DFT results

Calculations on La2SnO5 [Pnma] (temperature: 300, mass of: Sn, mass: 47.9) with Boltzmann equation in the hybrid HSE06, with Sn's mass set to 47.9 yield a direction-averaged lattice thermal conductivity κ_lat at 300 K from the HSE06 phonon BTE with one element's atomic mass altered of 4.81 W m⁻¹ K⁻¹, a lattice thermal conductivity along the most conductive direction at 300 K from the Boltzmann transport equation (HSE06, atomic mass of one element changed) of 7.32 W m⁻¹ K⁻¹, a lowest directional κL at 300 K from the HSE06 phonon Boltzmann transport equation with one element's mass modified of 3.53 W m⁻¹ K⁻¹, a ratio of maximum to minimum directional lattice thermal conductivity at 300 K from the Boltzmann transport equation with HSE06 and a modified atomic mass for one element of 2.07, a HSE06-BTE mean phonon thermal conductivity κph at 300 K with no isotope disorder and the mass of one element substituted of 4.82 W m⁻¹ K⁻¹ and an average phonon linewidth-to-frequency ratio at 300 K from the HSE06 Boltzmann transport equation with the mass of one element altered of 2.49 %.

Calculations on MgCd4S5 [I-4] (temperature: 300, mass of: Mg, mass: 112.4) with Boltzmann equation in the hybrid HSE06, with Mg's mass set to 112.4 yield a direction-averaged lattice thermal conductivity κ_lat at 300 K from the HSE06 phonon BTE with one element's atomic mass altered of 15.66 W m⁻¹ K⁻¹, a lattice thermal conductivity along the most conductive direction at 300 K from the Boltzmann transport equation (HSE06, atomic mass of one element changed) of 16.32 W m⁻¹ K⁻¹, a lowest directional κL at 300 K from the HSE06 phonon Boltzmann transport equation with one element's mass modified of 14.35 W m⁻¹ K⁻¹, a ratio of maximum to minimum directional lattice thermal conductivity at 300 K from the Boltzmann transport equation with HSE06 and a modified atomic mass for one element of 1.14, a HSE06-BTE mean phonon thermal conductivity κph at 300 K with no isotope disorder and the mass of one element substituted of 16.40 W m⁻¹ K⁻¹ and an average phonon linewidth-to-frequency ratio at 300 K from the HSE06 Boltzmann transport equation with the mass of one element altered of 0.65 %.